* LaCuHf2N4 (Cmcm), Mg on Cu's site, in equilibrium with the phases into which the crystal would decompose: r2SCAN with HSE06 band edges (remark: further charges may be stable) formation energy in the +1 charge state with the Fermi level at the valence band maximum 0.01 eV
* CaPtF₆(112̄0)/PbBrF(001) heterojunction: r2SCAN+rVV10 with HSE06 band edges electron barrier from PbBrF into CaPtF₆ -0.13 eV
* Ti₄Ir₂Pt₃ (C2/m): DFT (r2SCAN) θCW 207 K
* Cs₃OsO₅ (Cmcm), osmium-189 Mössbauer spectra: DFT (r2SCAN) Mössbauer quadrupole coupling of osmium -38.08 mm/s, EFG Vzz (Os) -53.5 ×10²¹ V/m², electric field gradient asymmetry η at the osmium nucleus 0.51
* Pd₂PtBi (P4/mmm): DFT (r2SCAN) EFG Vzz (Pt) -17.7 ×10²¹ V/m², electric field gradient asymmetry η at the platinum nucleus 0.00
* Mg₂PtGa (P6₃/mmc): DFT (r2SCAN) EFG Vzz (Pt) -4.85 ×10²¹ V/m², electric field gradient asymmetry η at the platinum nucleus 0.00
* FeNi₆Zn₂ (P6̄2m): r2SCAN+SOC orbital moment per Fe atom (M ∥ c) 0.049 Bohr magnetons, orbital magnetic moment of iron with spins along the a axis 0.054 Bohr magnetons
* C₄H₄Li₂O₆ (C222₁): r2SCAN+rVV10 square root of the a-axis mean-square displacement of Li at 298 K 0.134 Å, rms vibrational amplitude of Li in the b direction at 298 K 0.130 Å, r.m.s. amplitude of thermal vibration of Li along the c-axis at T = 298 K 0.143 Å, square root of the a-axis mean-square displacement of H at 298 K 0.155 Å, rms vibrational amplitude of H in the b direction at 298 K 0.175 Å, r.m.s. amplitude of thermal vibration of H along the c-axis at T = 298 K 0.181 Å